Computed values

Formula & Symmetry & Theory & DOS near E_F (about ±0.2 eV) [states/eV per atom] & avg. Fermi velocity v_F [10⁵ m/s] & Arithmetic mean of the Voigt and Reuss shear moduli [GPa] & Modulus of elasticity (Hill average) [GPa] & Unscreened plasma energy averaged over polarisation directions [eV] & Basal-plane Drude plasma energy ħω_p [eV] \\
\hline
WGeSi & I4mm & PBEsol & 0.156 & 5.018 & 167.3 & 396.9 & 2.794 & 2.615 \\